DFT results

SrNi3Ge2 (space group #194); RPBE (remark: not checked against measurements); λ_ep 0.280; λ_tr (∥ a) 0.285; λ_tr along the c axis 0.300; ω_log 11.8 meV
Ir(111) with one atom added on the surface, reaction Ir(acac)2* → Ir(acac)2(g) at the added Ir atom (originally bonded to 3 Ir), surface unit cell of 1.59 nm²; rev-vdW-DF2//r2SCAN+rVV10 (remark: not checked against measurements); desorption energy of the etching product 3.46 eV
gaseous Mo(PF3)3, name: tris(trifluorophosphine)molybdenum; ωB97M-V without VV10//ωB97X-D3(BJ); net dipole moment 5.77 D
dissociation of adsorbed SiClF3 into SiF3* and Cl* on Si-terminated NbSi2(10-12); r2SCAN+rVV10//rev-vdW-DF2 (remark: not checked against measurements); reaction energy with each species adsorbed separately -0.93 eV
freestanding (111)-oriented ZrO2 thin film 5 cation layers thick, cut from the ferroelectric orthorhombic Pca2_1 phase, polar direction c, 46 Å² surface cell with 1 H⁺ attached to the negative face and 1 OH⁻ to the positive face; r2SCAN+rVV10 (remark: not checked against measurements); mean cation–O bond length for 2-coordinate O on the positively polarized surface 2.03 Å; mean net Bader charge of O coordinated to 2 metal atoms at the positive polar face -1.28 e; mean cation–O bond length for 3-coordinate O on the positively polarized surface 2.18 Å; mean net Bader charge of O coordinated to 3 metal atoms at the positive polar face -1.33 e; mean cation–O bond length for 4-coordinate O on the positively polarized surface 2.20 Å; mean net Bader charge of O coordinated to 4 metal atoms at the positive polar face -1.35 e
clean (111) facet of Cu2O, ordered monolayer of the amine C18H39N (R-NH2 → RNH2*, R = octadecyl); BEEF-vdW on rev-vdW-DF2 geometries (remark: not checked against measurements; a non-stoichiometric surface may be more stable; a small difference, which magnifies errors; at one density or more, not every molecule is bonded to the surface; at one density or more, includes a rearrangement of the surface); ΔE_rxn per additional molecule for a coverage change from 3.23 to 4.84 nm⁻² (exothermic if negative) -1.2 eV
one Mo atom on free-standing graphene with a six-atom hole (one ring); HSE06+rVV10 on r2SCAN+rVV10 geometries (remark: the same calculation in r2SCAN+rVV10 missed its lab check); −ΔE_ads at the most stable site, relative to the free atom 7.47 eV; energy at the most stable site relative to an adatom on the pristine sheet -7.20 eV
Si30C10O55H30 supercell representing OSG (SiCOH) with 1 terminal methyl per 3 Si, reaction Si-O + H2O → Si-OH + H-O of one molecule with one Si-O bond, encounter complex before reaction at one typical 1.6 Å bond, first shell of attacked Si: 4 O, of departing O: 2 Si, angle at O 145°; r2SCAN+rVV10 (remark: the glass is a bond-switching model); separation between the Si under attack and the departing O 1.60 Å; distance of the molecule's oxygen atom from the attacked silicon atom 4.93 Å; d(O_molecule–H_transferred) 0.97 Å; leaving O–transferred H separation 3.99 Å
amorphous Ga-Zn oxide (Ga:Zn = 1:5), Zn atom (bonded to 5 O; to 4 O without the defect; 3.83 Å from the defect) at an O vacancy holding one H (charge -1; as H on metal; the missing O was bonded to 4 Zn; nearest metals Zn at 1.8 Å, Zn at 1.8 Å, Zn at 2.2 Å, Zn at 2.7 Å and Zn at 3.3 Å); LAK on r2SCAN geometries (remark: such values missed their lab check; a learned potential made the glass; metals trap two of the electrons, and in HSE06 such forms are almost never as stable as charge +1); ⁶⁷Zn quadrupole coupling C_Q (eQV_zz/h) 21.7 MHz
an isolated pair of neutral Zn and Bi atoms, lowest electronic state found, relative to the separate atoms; scalar-relativistic Hartree-Fock (remark: not checked against measurements; lacks spin-orbit coupling, which matters here); interatomic potential at 1.1 Å 134.8 eV; interatomic potential at 1.2 Å 86.43 eV; interatomic potential at 1.3 Å 56.30 eV; interatomic potential at 1.4 Å 37.24 eV; interatomic potential at 1.5 Å 25.00 eV; interatomic potential at 1.6 Å 17.01 eV
AlN(0001), with NH2 on three in four of the top Al atoms and NH3 on the rest, carrying the product of N-H* + Mo(NtBu)2(NMe2)2 → N-Mo(NtBu)2(NMe2)* + HNMe2, H2 adsorbed, 1.00 nm² surface unit cell; r2SCAN+rVV10 (remark: the polar slab has an unscreened field; the precursor's own reaction is doubtful); nearest molecule-to-surface H-H distance 2.49 Å; net QTAIM (Bader) charge of the adsorbed species 0.00 e
SiClN(CH3)2(ads) → SiN(CH3)2(ads) + Cl(ads) on Si-terminated tetragonal MoSi2(112); r2SCAN+rVV10//rev-vdW-DF2 (remark: not checked against measurements); reaction energy with each species adsorbed separately 0.03 eV